Calculations on Cu₄PdSc [#216] with r²SCAN yield a ΔH_f of -0.35 eV atom⁻¹.
Calculations on a neutral vacancy on the Si sublattice (V_Si) in Ge₁₁Si [#5] (48-site supercell, μ_Si at the Si-rich limit) with DFT-LDA (remark: doubtful: it includes the strain energy of another functional's geometry) yield a formation energy E_f of 2.05 eV.
With DFT-LDA, we obtain for the (101) surface of Al₅Sc₄Mg [#123] (t_film = 9.3 Å) (remark: doubtful: it includes the strain energy of another functional's geometry) a surface energy σ of 1.57 J m⁻².
With HSE, we obtain for Nb replacing Ta (Nb_Ta) (14-fold site) in Ta₃Zr₂Ge₄ [#14] (substituted fraction x = 1/12) an electronic DOS in a window of about ±0.4 eV centered on the Fermi energy of 0.302 states/eV per atom.
With GGA-PBEsol, we obtain for Ca replacing Y (Ca_Y) in Co₂ZrY [#123] (substituted fraction x = 1/8) an electronic DOS in a window of about ±0.4 eV centered on the Fermi energy of 0.776 states/eV per atom, a spin polarization P close to the Fermi level of -3.75 %, a total magnetization of the cell of 6.441 μB and a largest local magnetic moment (spin contribution) of 0.601 μB.
Calculations on a neutral native Na interstitial (Naᵢ) in SnNa₂F₆ [#136] (36-atom host supercell, chemical potentials taken from the elemental phases) with r²SCAN (remark: doubtful) yield a formation energy E_f of -0.11 eV.
Calculations on Au replacing Ni (Au_Ni) (next to 4 Fe, 4 Ni and 4 Pt) in Ni₅Pt₂Fe₂Mn [#123] (doped with 20% gold) with r²SCAN yield an electronic DOS in a window of about ±0.4 eV centered on the Fermi energy of 0.868 states/eV per atom, a spin polarization P close to the Fermi level of -51.99 %, a total magnetization of the cell of 13.34 μB and a largest local magnetic moment (spin contribution) of 3.780 μB.
With PBEsol+DMFT, we obtain for the (110) surface of Fe₃Ti₂Zr [#123] (t_film = 8.4 Å) a maximum dynamically screened moment of a d shell in the paramagnetic state of 0.585 μB, a max. instantaneous d moment of 1.855 μB and a quasiparticle mass enhancement of 1.458.
Calculations on Ba2RhAgN [P4/mmm] with PBEsol+DMFT yield a maximum dynamically screened moment of a d shell in the paramagnetic state of 0.076 μB, a max. instantaneous d moment of 1.128 μB and a quasiparticle mass enhancement of 1.040.
With GGA-PBEsol, we obtain for the (11-20) surface of Pd2CuIn [P3m1] (8.7 Å film) an electron work function of 4.27 eV.
Calculations on P substituting for C (site 2 of 2) in HfTi7C2N2 [Pmm2] (1 in 8) with DFT-LDA yield an electronic DOS in a window of about ±0.4 eV centered on the Fermi energy of 0.601 states/eV per atom.
With r²SCAN, we obtain for ordered InP₀.₈As₀.₂ [#12] a cell length a of 6.760 Å, a b of 3.903 Å and a unit-cell edge length c of 16.21 Å.
Calculations on Zn₂MgN₂ [#164] with HISS yield a computed E_g (direct) of 2.232 eV.
Calculations on PdMo₂Hf₃ [#65] with GGA-PBEsol yield an electronic DOS in a window of about ±0.2 eV centered on the Fermi energy of 0.988 states/eV per atom, an arithmetic mean of the Voigt and Reuss shear moduli of 61.97 GPa, an E_Hill of 166.0 GPa, a Poisson's ratio (Hill) of 0.339, an isotropic aggregate V_P of 4.403 km s⁻¹ and a polycrystalline transverse sound velocity of 2.173 km s⁻¹.
Calculations on a (001) film of SrIrIn2 (about 8 Å thick, with Ga for the outermost In) with r²SCAN yield an electronic DOS in a window of about ±0.2 eV centered on the Fermi energy of 0.426 states/eV per atom.
With HSE, we obtain for Ga substituting for In (site 3 of 4) in In4Al4P7As [Pm] (1 in 8) a computed width of the largest electronic gap close to E_F of 1.961 eV and a computed energy gap between occupied and unoccupied states of 1.961 eV.
Calculations on CuAgCs₂Br₆ [#139] with SG4 yield a reflectance R at λ = 589 nm of 15.68 %, a RI at 589 nm of 1.297, a 589 nm extinction coefficient of 0.936, a RI at 193 nm of 2.199 and a 193 nm extinction coefficient of 0.659.
With r²SCAN, we obtain for the (110) surface of In₃AuZr₄ [#123] (t_film = 11.0 Å) an electron work function of 3.89 eV.
Calculations on the (010) surface of TaMn2Co3 [Cmmm] (18.5 Å film) with GGA-PBEsol yield an electron work function of 4.74 eV.
Calculations on the (010) surface of Cu2O3 [Fdd2] (11.9 Å film) with LDA+U yield an EA of 7.08 eV.
With r²SCAN, we obtain for a neutral vacancy on the Ag sublattice (V_Ag) (next to 4 Ag, 2 Mo and 6 W) in AgIrMoW [#25] (supercell of 32 atoms) an electronic DOS in a window of about ±0.4 eV centered on the Fermi energy of 0.741 states/eV per atom.
Calculations on the (110) surface of ZnAgSc₄ [#123] (t_film = 9.2 Å) with r²SCAN yield a surface energy σ of 1.16 J m⁻².
Calculations on LaIr2GaGe [P4/nmm] with rev-vdW-DF2 (remark: doubtful: it includes the strain energy of another functional's geometry) yield a ΔH_f of -0.68 eV atom⁻¹.
With MACE-MPA-0 (machine-learned potential), we obtain for a neutral Pd interstitial in Pd8AuSn6 [R-3] (30-atom cell, from the pure elements) a formation energy E_f of -0.79 eV.